body-centered cubic lithium / r²SCAN / ΔHf: 0.00 eV per atom
MnFeB2 in Pmc21 / r²SCAN / ΔHf: -0.37 eV per atom
ScPdZn in Cmcm / r²SCAN / ΔHf: -0.74 eV per atom
PbS (lead sulfide) in Pnma / r²SCAN+rVV10 / ΔHf: -0.66 eV per atom [measured: PbS (galena, Fm-3m): formation enthalpy = -98.3 kJ/mol, or -0.509 eV/atom (298.15 K)]
Sr₇RhRu₈F₄₈ in P1 / r²SCANh / ΔHf: -2.78 eV per atom
La₂Pd₂O₇ in Fd-3m / r²SCAN+rVV10 / ΔHf: -2.07 eV per atom
Pb₁₆MnZr₁₅O₄₈ in P1 / r²SCAN / ΔHf: -2.64 eV per atom
BeAl2SiN4 in Pmn21, no spin / r²SCAN+rVV10 / ΔHf: -1.54 eV per atom
Ho₂MgGe₂ in P4/mbm / r²SCAN / ΔHf: -0.88 eV per atom
Ca₃YNi₈ in R3m / LDA / ΔHf: -0.30 eV per atom
layered lithium chromium oxide / r²SCAN+rVV10 / ΔHf: -2.47 eV per atom
MgV4O10 in P-1 / r²SCAN / ΔHf: -2.63 eV per atom
HfZr₂N in Cmc2₁ / r²SCAN+rVV10 / ΔHf: -1.07 eV per atom
Ba₃HfTa₄O₁₅ in Pc / r²SCAN+rVV10 / ΔHf: -3.41 eV per atom
Hf2TiSe4 in C2/m / r²SCAN+rVV10 / ΔHf: -1.41 eV per atom
La₅TcSn₂ in Ibam, spin-unpolarized / r²SCAN+rVV10 / ΔHf: -0.57 eV per atom
LaPt₂Al in Pnma / r²SCAN / ΔHf: -1.19 eV per atom
Ga₈RhTa₇F₄₈ in P1 / r²SCAN / ΔHf: -2.94 eV per atom
TaW₂B₄ in Immm / r²SCAN / ΔHf: -0.51 eV per atom
RbTa₃O₈ in P2₁/m, spin-unpolarized / r²SCAN / ΔHf: -2.91 eV per atom
ZrTi2 in P6/mmm, no spin / r²SCAN+rVV10 / ΔHf: 0.04 eV per atom
Ag₈Al₇SbO₁₆ in P1 / r²SCANh / ΔHf: -1.95 eV per atom
Be2TeSe in P-4m2 / r²SCAN+rVV10 / ΔHf: -0.66 eV per atom
NiRhGe₂ in P2₁/m / r²SCAN / ΔHf: -0.41 eV per atom